DFT results

When GeSi5 in P3m1, no. 156 (ε_biax = -2.25% in the (0001) plane, all other strains zero) is calculated with PET-OMAD-S (machine-learned potential), the ΔE vs. the undeformed cell is 14.21 meV atom⁻¹ and the mean in-plane stress σ∥ (positive = tensile) is -5.204 GPa.
When BaZnOSe in Cmcm, no. 63 is calculated with HSE06 hybrid DFT, the computed Eg is 3.01 eV.
We ran PET-OMat-S (machine-learned potential) on Nb2AlC in R3m, no. 160 and found that its lowest zone-center optical phonon frequency (negative if imaginary) is 176.3 cm⁻¹.
We ran MACE-MPA-0 (machine-learned potential) on V2Ir3In in P4/mmm, no. 123 and found that its compression modulus is 217 GPa.